Computed values

Task: estimate the DFT (r2SCAN) result for Pd2BaSb2 in P4/nmm, #129.
Answer: reflection dip wavelength λ_dip 480 nm and dip reflectivity R_dip 22 %